First-principles data

## Al3GaIn2N6 in P3m1, selenium replacing nitrogen (site 6 of 6), 16.7% Se
GGA-PBE results
remark: doubtful
net spin moment of the cell: 0.120 μB
largest spin moment on one atom: 0.111 μB

## ordered Ga0.5Al0.5As0.5P0.5 in I212121
GFN1-xTB (tight binding) results
volume: 22.2 Å³ per atom

## cadmium metastannate in C2/m, neutral cadmium-site vacancy, 30-atom cell
GGA-PBE results
net spin moment of the cell: 2 μB
largest spin moment on one atom: 0.346 μB

## Mg3ZnO4 in Pm-3m
r²SCAN results
volume: 9.4 Å³ per atom

## NbTi3N4 in R-3m
PET-OMat-S (machine-learned potential) results
formation energy: -1.57 eV per atom

## GeSi3 in P3m1, neutral Si vacancy (site 6 of 12), 48-atom cell, Si-rich
r²SCAN results
formation energy: 3.79 eV

## ordered Ta0.5Nb0.5N in Pmc21
PET-OMAD-S (machine-learned potential) results
shear modulus (Hill average): 62.72 GPa
Young's modulus (Hill average): 172.6 GPa

## TaBiS2Se2 in Cm, two-dimensional (2D) nanosheet, 1 layer
PBE+D3(BJ) results
mean distance to the nearest neighbour: 2.552 Å
height between the outermost atoms: 3.578 Å
lattice constant a: 3.529 Å
lattice constant b: 6.670 Å